{"compound": "Pd2SnGe", "space_group": "Pmn21", "system": "-3% uniaxial strain along [100], other dimensions held", "method": "DFT (LDA)", "mean density of states in a window of roughly ±0.2 eV centred on E_F [states/eV per atom]": 0.225, "E(ε) − E(0) [meV per atom]": 8.771, "uniaxial normal stress (compression negative) [GPa]": -5.281}